Computed values

r2SCAN+rVV10 predicts that CsAgTeS₃ (P2₁3, No. 198) has a formation energy of -0.49 eV per atom.
r2SCAN+rVV10 predicts that Cu3TaTe2Se2 (Cmm2) has a density of 6.81 g/cm³, an energy above competing phases of 2 meV/atom and a cohesive energy of 4.32 eV/atom.